At the rev-vdW-DF2 level, atomic B on the Ni/Si-terminated NiSi(010) surface (axes b < a < c, 1.7 B atoms/nm², most stable site) shows a lowest of three vibrational eigenfrequencies with only the B atom free to move of 323 cm⁻¹, an intermediate frequency among the three frozen-host vibrational modes of the boron atom of 384 cm⁻¹ and a B vibrational frequency (highest of three modes, frozen lattice) of 770 cm⁻¹.
According to rev-vdW-DF2, the TS geometry for migration of atomic boron into Ir(100) (1.7 B atoms/nm², between its most stable site up to 2.15 Å deep and that 2.15 to 4.3 Å deep) (remark: the real surface reconstructs, unlike this one; the saddle leads to a state with a displaced host atom) has a frozen-host vibration frequency of the boron atom for the softer of its two modes transverse to the path of 523 cm⁻¹ and a higher frequency of the two B modes orthogonal to the reaction coordinate in a rigid host of 666 cm⁻¹.
At the rev-vdW-DF2 level, the transition state for diffusion of B into the ferromagnetic Ni(111) surface (2.1 B atoms/nm², between its most stable site on the surface and that up to 2.15 Å deep) shows a frozen-host vibration frequency of the boron atom for the softer of its two modes transverse to the path of 303 cm⁻¹ and a higher frequency of the two B modes orthogonal to the reaction coordinate in a rigid host of 840 cm⁻¹.